{"formula": "InReZr₂", "sg": "Fm-3m, No. 225", "xc": "r²SCAN", "bulk modulus [GPa]": 152}
{"formula": "delafossite AgLuO₂", "case": "point defect Vac_O×", "xc": "r2SCAN with the RPA's correction", "energy of a vacancy of O with the RPA's correction [eV]": 4.76}
{"formula": "Ru₅Ta₃B₂(310)", "sg": "P4/mbm, No. 127", "xc": "r²SCAN", "surface energy [J/m²]": 3.18}
{"formula": "VOsTe₃", "sg": "P2₁/m, No. 11", "xc": "r2SCAN+rVV10", "density [g/cm³]": 8.10, "energy above competing phases [meV/atom]": 283, "cohesive energy [eV/atom]": 4.30, "states at Fermi level [per eV per atom]": 0.27}
{"formula": "AlMgSi", "sg": "Pnma, No. 62", "xc": "RPBE", "remark": "+1.83 eV and +1.73 eV on other faces", "adsorption energy of H less that of O by RPBE [eV]": 1.94}
{"formula": "α-B", "sg": "R-3m, No. 166", "xc": "r2SCAN+rVV10", "shear modulus [GPa]": 211, "Young's modulus [GPa]": 478, "lab value": "B (amorphous): Young's modulus = 441 GPa (rods, about 99 wt% boron); B (phase not stated): shear modulus = 180 GPa (vapour-deposited filament with thin tungsten boride core, amorphous to extremely fine-grained)"}
{"formula": "CuTlTe(001)", "sg": "P2₁/m, No. 11", "xc": "r2SCAN+rVV10", "ionization energy [eV]": 3.58}
{"formula": "HgCu₂GeTeSe₃(010)", "sg": "Cm, No. 8", "xc": "r²SCAN", "remark": "on (010), next to Cu, Hg and Se", "energy of H2's fragments side by side in r2SCAN [eV]": 0.22}
{"formula": "Sc3ZnN", "sg": "Pm-3m", "xc": "HSE", "calculated band gap [eV]": 0.00}
{"formula": "MnO₂", "sg": "Fd-3m, No. 227", "xc": "r2SCAN+U", "density [g/cm³]": 4.40, "energy above competing phases [meV/atom]": 67, "lab value": "MnO2 (pyrolusite, rutile type, P42/mnm): density = 5.234 g/cm³ (298 K, X-ray density)"}
{"formula": "HgMgTe₂", "sg": "I-42d, No. 122", "xc": "G0W0 with spin-orbit coupling", "calculated band gap [eV]": 1.68}
{"formula": "Al₁₆Ru₇Zr₆", "sg": "Fm-3m, No. 225", "xc": "r²SCAN", "magnetic moment [μB per atom]": 0.00}
{"formula": "Ca3PtN", "sg": "Pnma", "case": "neutral N vacancy, N-rich", "xc": "r²SCAN", "formation energy [eV]": 1.95}
{"formula": "Nb₅TaC₄", "sg": "C2/m, No. 12", "case": "selenium dissolved at low concentration", "xc": "r²SCAN", "heat of solution of Se on C's site [eV]": 2.02, "heat of solution of Se on C's site at saturation [eV]": 3.60, "change of volume by one atom of Se on C's site [Å³]": 14.8}
{"formula": "Ta₂CSe₂", "sg": "P3m1, No. 156", "xc": "vdW-DF-cx", "formation energy [eV per atom]": -0.87}
{"formula": "MgSi", "sg": "P2₁/m, No. 11", "xc": "DFT-LDA", "calculated band gap [eV]": 0.00}